First-principles data

| Crystal | Symmetry | Functional | E_f [eV per atom] |
|---|---|---|---|
| C26H22Br2N2O4 | P-1, triclinic | r2SCAN+rVV10 | -0.16 |